Simulation summary

clean m-ZrO2(-111), Cl atom (bonded to 2 Zr of the surface) of the adsorbed product of the step TiCl3* → TiCl2* + Cl* (earlier: TiCl4 dissociates at its bond to Cl), coverage 0.75 per nm² / PBEsol ΔSCF on r2SCAN+rVV10 geometries (remark: its lab check passed, but had no case like this; the product may have lower forms) / core-level Cl 2p3/2 binding energy (from the vacuum level of the adsorbate-free surface, calibrated to one measured line) 203.24 eV
Si(100)-(2×1), with one Cl on each dimer atom, surface Cl atom (bonded to Si, and to C of the adsorbate; 0.1 Å above the adsorbate-free surface's top heavy atom) beside intact adsorbed CH2, coverage 0.85 per nm² / PBEsol ΔSCF on r2SCAN+rVV10 geometries (remark: at best metastable, as a reacted form is lower) / core-level Cl 2p3/2 binding energy (from the vacuum level of the adsorbate-free surface, calibrated to one measured line) 206.12 eV